Computed values

PET-OMAD-S (machine-learned potential) predicts that B3 MgSe (+1.2% biaxial strain in the (111) plane) has an energy relative to the unstrained cell of 1.491 meV/atom and a mean in-plane stress, positive in tension of 0.754 GPa.
PET-OMat-S (machine-learned potential) predicts that RuPSe (P21/c, no. 14) (+0.75% biaxial strain in the (001) plane) has a volume of 16.8 Å³/atom.
DFT-PBEsol predicts that Al4CuAg (P3m1, no. 156) (remark: without LO-TO splitting) has a top optical phonon of 324 cm-1.
LMBJ predicts that TiSi3C4 (P3m1, no. 156) has a mean electron mass of 0.82 m_e.
DFT-r2SCAN predicts that RuTa2 (I4/mcm, no. 140) has a volume of 17.1 Å³/atom.
DFT-PBEsol gives In3CuRh2Mg3 (P-62m, no. 189) an energy of formation of -0.28 eV/atom.
SG4 predicts that Y3Pd2Ga (P4/mmm) has an energy of formation of -0.77 eV/atom.
HSE03 predicts that RuLi3 (P63/mmc, no. 194) has a density of states within about 0.2 eV of the Fermi level of 0.523 states/eV per atom, a spin polarisation near the Fermi level of -65.37 % and a largest spin moment on one atom of 1.487 μB.
DFT-r2SCAN gives Au4K2Rb4BrCl (Imm2, no. 44) an energy of formation of -0.90 eV/atom.
DFT-HSE06 gives TlSbF4 (C2) (-2% biaxial strain in the (001) plane) a longest distance from F to its first shell of neighbours of 2.079 Å.
DFT-HSE06 predicts that AuLaS2 (Pnnm, no. 58) has a volume of 25.7 Å³/atom.
Stillinger-Weber (force field) gives Cd4HgSeTe4 (R3m, no. 160) a lowest optical phonon at the zone centre (negative if imaginary) of 28.29 cm⁻¹.
DFT-r2SCAN predicts that NiMoSi2 (P4/nmm, no. 129) (remark: without LO-TO splitting) has a top optical phonon of 456 cm-1.
DFT-r2SCAN gives YCuMnGe2 (I-4m2) (-0.75% uniaxial strain along [110]) a density of states within about 0.2 eV of the Fermi level of 0.394 states/eV per atom, a spin polarisation near the Fermi level of -37.15 %, a largest spin moment on one atom of 3.646 μB, an energy relative to the unstrained cell of 0.427 meV/atom and a uniaxial stress, positive in tension of -1.025 GPa.
mBEEF gives AlCd2AgO4 (I-42m, no. 121) a volume of 14.7 Å³/atom.
DFT-HSE06 gives YLa3Ba3O9 (R3, no. 146) (remark: doubtful: it includes the strain energy of another functional's geometry) an energy of mixing from Ba3Y4O9 and Ba3La4O9 in the R3 structure of 17.55 meV/atom.
DFT-r2SCAN predicts that Al2AgRu2Ti (Cmmm, no. 65) (on the lattice of TiRu2RhAl2) has an electron-phonon coupling constant λ of 0.325 and an electrons' mean free path at 300 K of 7.292 nm.
DFT-r2SCAN gives WO3 (P-421m, no. 113) (-0.75% biaxial strain in the (001) plane) a lowest optical phonon at the zone centre (negative if imaginary) of -79.36 cm⁻¹.
DFT-PBEsol gives TaW3Si8 (P4/mmm, no. 123) a lowest optical phonon at the zone centre (negative if imaginary) of 92.60 cm⁻¹, a resistivity from phonons at 300 K (in the basal plane) of 15.10 μΩ cm, a resistivity from phonons at 300 K (along c) of 31.44 μΩ cm, an electron-phonon coupling constant λ of 0.181 and an electrons' mean free path at 300 K of 18.38 nm.
DFT (LDA) predicts that CuInSb (P21/m) has a density of states within about 0.2 eV of the Fermi level of 0.400 states/eV per atom.
DFT-PBEsol gives PbCdTl2Br6 (R3, no. 146) a shear modulus (Hill average) of 5.52 GPa, a Young's modulus (Hill average) of 15.40 GPa, an elastic constant C11 of 36.48 GPa, an elastic constant C12 of 27.15 GPa and an elastic constant C13 of 20.43 GPa.
DFT-HSE06 gives SnSe2 (I-42d, no. 122) (-3% uniaxial strain along [110]) a lowest optical phonon at the zone centre (negative if imaginary) of 40.92 cm⁻¹.
DFT-PBEsol predicts that ZnLaP (Cmcm, no. 63) has a volume of 20.1 Å³/atom.
DFT-r2SCAN predicts that CsCl2 (I4/mmm, no. 139) (-1.5% uniaxial strain along [100], other dimensions held) has a lowest optical phonon at the zone centre (negative if imaginary) of 21.31 cm⁻¹, a mean electronic relative permittivity of 3.006 and a long-wavelength refractive index (mean over directions) of 1.734.
DFT-PBEsol predicts that SnPdTe (F-43m, no. 216) has an energy of formation of -0.36 eV/atom.
PET-OMat-S (machine-learned potential) predicts that Mg6PtAg (I4/mmm) has a lowest optical phonon at the zone centre (negative if imaginary) of 46.79 cm⁻¹.
MACE-MPA-0 (machine-learned potential) gives InLuS2 (P63/mmc, no. 194) a shear modulus (Hill average) of 25.17 GPa, a Young's modulus (Hill average) of 61.96 GPa, an elastic constant C11 of 75.76 GPa, an elastic constant C12 of 21.21 GPa, an elastic constant C13 of 18.25 GPa and an elastic constant C33 of 77.95 GPa.
DFT-r2SCAN predicts that CsBrF2 (R-3m, no. 166) (-0.75% biaxial strain in the (0001) plane) has a theoretical smallest direct gap of 3.734 eV.
DFT-r2SCAN gives CdBaOS (P63mc, no. 186) (remark: doubtful) a hole mass (harmonic mean over directions) of 1.133 m_e.
DFT-PBEsol gives NiPtSi2 (Pmc21, no. 26) (on the lattice of CoNiSi2) a phonon-limited resistivity at 300 K of 15.8 μΩ cm.
DFT-HSE06 gives Ir2CaAs2 (I4/mmm, no. 139) (on the lattice of SrIr2As2) a lowest optical phonon at the zone centre (negative if imaginary) of 76.37 cm⁻¹.
LAK gives Ru2NiPdP2 (P-4m2) (remark: doubtful) a density of states within about 0.4 eV of the Fermi level of 0.500 states/eV per atom.